{"compound": "tetragonal Co3WSi5", "space_group": "#119", "method": "HISS+SOC", "near-Fermi-level density of states (DOS, window half-width ≈ 0.2 eV) [states/eV per atom]": 0.189}
{"compound": "tetragonal Ir2FeW", "space_group": "#123", "system": "on the lattice of NbFeIr2", "method": "r²SCAN+SOC", "near-Fermi-level density of states (DOS, window half-width ≈ 0.2 eV) [states/eV per atom]": 0.508, "highest spin moment of any atom [μ_B]": 2.615, "highest atom-resolved orbital moment m_L in absolute value [μ_B]": 0.098}
{"compound": "trigonal TiCrSiC3", "space_group": "#156", "system": "on the lattice of WTiSiC3", "method": "PBEsol+SOC", "near-Fermi-level density of states (DOS, window half-width ≈ 0.2 eV) [states/eV per atom]": 0.390, "highest spin moment of any atom [μ_B]": 1.898, "highest atom-resolved orbital moment m_L in absolute value [μ_B]": 0.019}
{"compound": "orthorhombic TlCs4Sb3", "space_group": "#25", "system": "on the lattice of Cs4TlBi3", "method": "r2SCAN meta-GGA", "near-Fermi-level density of states (DOS, window half-width ≈ 0.2 eV) [states/eV per atom]": 0.311}
{"compound": "tetragonal Au4Ti", "space_group": "#87", "system": "+1.5% uniaxial strain along [100], other dimensions held", "method": "r2SCAN meta-GGA", "near-Fermi-level density of states (DOS, window half-width ≈ 0.2 eV) [states/eV per atom]": 0.648}
{"compound": "orthorhombic CuNa2SbS4", "space_group": "#38", "system": "+3% biaxial strain in the (001) plane, other dimensions held", "method": "DFT (PBEsol)", "remark": "doubtful", "near-Fermi-level density of states (DOS, window half-width ≈ 0.2 eV) [states/eV per atom]": 0.728, "strain energy [meV atom⁻¹]": 9.714}
{"compound": "monoclinic Pt3Rh3IrFe2", "space_group": "#8", "system": "+0.5% biaxial strain in the (010) plane", "method": "DFT (PBEsol)", "remark": "not the ground state", "near-Fermi-level density of states (DOS, window half-width ≈ 0.2 eV) [states/eV per atom]": 1.233, "degree of spin polarisation around E_F [%]": 5.23, "highest spin moment of any atom [μ_B]": 2.905, "strain energy [meV atom⁻¹]": 0.797, "half-trace of the in-plane stress tensor (compression negative) [GPa]": 1.705}
{"compound": "trigonal MoHfSnS6", "space_group": "#156", "method": "OFR2", "near-Fermi-level density of states (DOS, window half-width ≈ 0.2 eV) [states/eV per atom]": 0.205}
{"compound": "tetragonal CuRhMg5", "space_group": "#123", "system": "on the lattice of Mg5RhAg", "method": "r²SCAN+SOC", "near-Fermi-level density of states (DOS, window half-width ≈ 0.2 eV) [states/eV per atom]": 0.405}
{"compound": "tetragonal AlTaTi2", "space_group": "#123", "method": "DFT-LDA", "near-Fermi-level density of states (DOS, window half-width ≈ 0.2 eV) [states/eV per atom]": 1.013, "average v_F [10⁵ m/s]": 3.420}
{"compound": "TiAl3-type InPd3", "method": "SOGGA", "near-Fermi-level density of states (DOS, window half-width ≈ 0.2 eV) [states/eV per atom]": 0.454, "average v_F [10⁵ m/s]": 5.775}
{"compound": "rhombohedral Ge3Te4", "space_group": "#166", "method": "r²SCAN+rVV10", "remark": "doubtful", "near-Fermi-level density of states (DOS, window half-width ≈ 0.2 eV) [states/eV per atom]": 0.493}
{"compound": "trigonal CoIrRu4", "space_group": "#156", "system": "-0.8% uniaxial strain along [11-20]", "method": "BEEF-vdW", "near-Fermi-level density of states (DOS, window half-width ≈ 0.2 eV) [states/eV per atom]": 0.984, "degree of spin polarisation around E_F [%]": -1.86, "highest spin moment of any atom [μ_B]": 1.489, "strain energy [meV atom⁻¹]": 1.325, "σ (uniaxial, tension positive) [GPa]": -3.736}
{"compound": "Bi2Se3", "space_group": "R-3m", "system": "at 2 GPa", "method": "DFT (PBEsol)", "near-Fermi-level density of states (DOS, window half-width ≈ 0.2 eV) [states/eV per atom]": 0.246}
{"compound": "Sc2Ti6N", "space_group": "Fm-3m", "system": "-1.5% uniaxial strain along [001]", "method": "DFT (PBEsol)", "near-Fermi-level density of states (DOS, window half-width ≈ 0.2 eV) [states/eV per atom]": 1.262, "strain energy [meV atom⁻¹]": 0.796, "σ (uniaxial, tension positive) [GPa]": -0.992}
{"compound": "rhombohedral ordered In0.5Ga0.5As", "space_group": "#166", "method": "revTPSS", "near-Fermi-level density of states (DOS, window half-width ≈ 0.2 eV) [states/eV per atom]": 0.549, "average v_F [10⁵ m/s]": 7.695}
{"compound": "tetragonal Ni6TaSi", "space_group": "#123", "method": "r2SCAN meta-GGA", "near-Fermi-level density of states (DOS, window half-width ≈ 0.2 eV) [states/eV per atom]": 0.485}
{"compound": "orthorhombic Ni4Pt2FeMn", "space_group": "#25", "system": "-1.6% biaxial strain in the (001) plane", "method": "r2SCAN meta-GGA", "near-Fermi-level density of states (DOS, window half-width ≈ 0.2 eV) [states/eV per atom]": 0.480, "degree of spin polarisation around E_F [%]": -39.36, "highest spin moment of any atom [μ_B]": 3.700}
{"compound": "Z phase (CrNbN)", "system": "-0.5% uniaxial strain along [110]", "method": "r2SCAN meta-GGA", "near-Fermi-level density of states (DOS, window half-width ≈ 0.2 eV) [states/eV per atom]": 0.362, "strain energy [meV atom⁻¹]": 0.614, "σ (uniaxial, tension positive) [GPa]": -3.282}
{"compound": "Ti3S4Te2", "space_group": "P-3m1", "system": "-2.25% biaxial strain in the (0001) plane, other dimensions held", "method": "mBEEF", "near-Fermi-level density of states (DOS, window half-width ≈ 0.2 eV) [states/eV per atom]": 0.366}
{"compound": "Lu3NiGa2Al3", "space_group": "P-62m", "system": "on the lattice of Sc3NiGa2Al3", "method": "r2SCAN meta-GGA", "near-Fermi-level density of states (DOS, window half-width ≈ 0.2 eV) [states/eV per atom]": 0.240}
{"compound": "trigonal Ge2Si5C", "space_group": "#156", "system": "at 12 GPa", "method": "GFN1-xTB (tight binding)", "near-Fermi-level density of states (DOS, window half-width ≈ 0.2 eV) [states/eV per atom]": 0.111}
{"compound": "Pt3S4", "space_group": "R-3m", "system": "at 1 GPa", "method": "MGGAC", "near-Fermi-level density of states (DOS, window half-width ≈ 0.2 eV) [states/eV per atom]": 0.278}
{"compound": "rhombohedral Mo2V3Al2", "space_group": "#166", "method": "r2SCAN meta-GGA", "near-Fermi-level density of states (DOS, window half-width ≈ 0.2 eV) [states/eV per atom]": 0.670}